Computed values

niobium nitride Nb2N (#162), bound H–vacancy pair, with the vacancy on the Nb site,, H coordinated by 3 Nb and 1 N; r²SCAN; d_min(H-Nb) 1.93 angstrom; d_min(H-N) 2.37 angstrom; d(H–V_Nb) with the vacancy at the nearest ideal Nb site 1.45 angstrom